WVS4 (C2/m), sheet, 1 monolayer by optB88-vdW -> work function Φ 6.0 eV
CuSn4 (Ccce), (110) surface, 11.1 Å film by revPBE -> work function Φ 3.9 eV
CoCu3 (Pmmm), (110) surface plane, 6.1-Å-thick slab by BLYP -> work function Φ 4.5 eV
Al2Cu (P2/m), (001) surface, 19.7 Å film by DFT-LDA -> work function Φ 4.5 eV
lautite (CuAsS) (Pnma), (100) surface, 16.8 Å film by PBE+D3 -> work function Φ 4.3 eV
Pt2GeSi, (100) film, roughly 7 angstroms thick, using the ordered phase's crystallographic axes, outermost germanium atoms replaced by lead by DFT (PBEsol) -> work function Φ 4.5 eV
HfSeTe (P3m1), sheet, 1 monolayer by DFT (PBEsol) -> work function Φ 4.9 eV
Ta2W3Mo (Cmm2), (010) surface, 6.8 Å film by optB88-vdW -> work function Φ 5.0 eV
C49 zirconium disilicide, (001) surface plane, 5.5-Å-thick slab by r2SCAN meta-GGA -> work function Φ 4.3 eV; vs lab value: ZrSi2 (Cmcm): work function 3.9 eV
MoP (P-6m2), (11-20) surface, 6.5 Å film by DFT-LDA -> work function Φ 5.0 eV
EuSrO2 (P4/mmm), (110) surface plane, 5.1-Å-thick slab by r2SCAN meta-GGA -> work function Φ 2.1 eV
FeSi-type RhSn, (001) surface plane, 5.1-Å-thick slab by rSCAN -> work function Φ 4.5 eV
TiAl (P-6m2), (11-20) surface, 5.7 Å film by r2SCAN meta-GGA -> work function Φ 3.4 eV
MoRuN2 (P6_3/mmc), (11-20) surface plane, 5.7-Å-thick slab by DFT (PBEsol) -> work function Φ 4.4 eV
PtCoAl (I4mm), (100) surface, 4.1 Å film by DFT-LDA -> work function Φ 4.8 eV
RhPd2, (0001) film, t_film ≈ 14 Å, surface ∥ parent {111}_cubic, outermost Pd → Pt by DFT (PBEsol) (remark: doubtful) -> work function Φ 5.7 eV
AlCu (Pmmn), (001) surface plane, 15.5-Å-thick slab by r2SCAN meta-GGA -> work function Φ 4.3 eV
Pt4S4TeSe3, Ga-on-Pt substitution (Ga_Pt) (next to 3 S and 3 Se) in a sheet, 25% Ga-doped by DFT (PBEsol) (remark: doubtful) -> work function Φ 6.1 eV
Sc2Pt3Si2, (010) film, ~9 Å thick, outermost Sc replaced by Hf by DFT (PBEsol) -> work function Φ 4.3 eV
WN2 (tungsten dinitride) (P-6m2), (11-20) surface plane, 4.3-Å-thick slab by DFT (PBEsol) -> work function Φ 3.8 eV
W2Mo (Cmme), (110) surface plane, 5.1-Å-thick slab by DFT (PBE) -> work function Φ 4.3 eV
MgAl2 (P-3m1), (0001) surface plane, 21.5-Å-thick slab by DFT (PBEsol) -> work function Φ 4.1 eV
MnP-type molybdenum monoarsenide, (001) surface plane, 6.4-Å-thick slab by PW91 -> work function Φ 4.6 eV
B2 VMn, (110) surface plane, 6.0-Å-thick slab by DFT (PBE) (remark: doubtful) -> work function Φ 4.5 eV